Calculated properties

With r²SCAN, we obtain for orthorhombic rubidium scandium chloride (RbScCl3) (space group Pnma) a highest magnetic moment on any atom of 0.62 Bohr magnetons, a saturation magnetisation μ_0M_s of 0.00 T, an abs(P(EF)) of 0.0 % and an E(lowest non-FM order) − E(FM) of -5.5 meV per magnetic atom.
With r2SCAN+rVV10, we obtain for tetragonal Bi2YO4Cl (space group P4/mmm) a B0 of 83 GPa.
With r2SCAN+U+rVV10, we obtain for LiFeW3Cl12 (space group P312) a mean atomic volume of 22.9 Å³/atom.
Calculations on Ca2ScTe3 (space group P63/mcm) with GGA-PBE yield a ρ of 4.64 g/cm3, a formation energy with respect to competing phases of 71 meV atom⁻¹, an E_coh per atom of 3.95 eV per atom and a N(EF) of 0.41 per eV per atom.
With r²SCAN, we obtain for tetragonal potassium nickel oxide (K3NiO2) (space group P4_2/mnm) a ρ of 2.74 g/cm3, a formation energy with respect to competing phases of -25 meV atom⁻¹ and an E_coh per atom of 3.31 eV per atom.
Calculations on monoclinic thallium yttrium fluoride (TlY2F7) (space group P2_1/m) with GGA-PBE yield an enthalpy of formation of -3.62 eV per atom.
With HSE06, we obtain for CsAuICl2 (space group I4/mmm) a calculated bandgap energy of 1.49 eV.
Calculations on cubic rubidium calcium cadmium bromide (Rb2CaCdBr6) (space group Fm-3m) with r²SCAN yield a r2SCAN high-frequency relative permittivity of 3.06.
With r2SCAN+U, we obtain for orthorhombic lanthanum actinium iron oxide (LaAc3Fe4O12) (space group Pmc2_1) a mean atomic volume of 12.6 Å³/atom.
Calculations on tetragonal chromium titanium niobium oxide (CrTiNbO6) (space group P4_2nm) with r2SCAN+U yield a ρ of 4.97 g/cm3 and a formation energy with respect to competing phases of 7 meV atom⁻¹.
With r2SCAN+rVV10, we obtain for trigonal cadmium hafnium bromide (CdHfBr6) (space group P-31c) a ρ of 5.20 g/cm3, a formation energy with respect to competing phases of -1 meV atom⁻¹ and an E_coh per atom of 3.49 eV per atom.
Calculations on rhombohedral manganese vanadium oxide (MnVO3) (space group R-3) (u: 5.8, double counting: following, kelvin: 600) with PBEsol+DMFT at 600 K with U = 5.8 eV yield a magnetic-ion contribution to the states at the poorer edge of the DMFT gap (0 if there is no gap or a wide band sets it) of 0.0 %.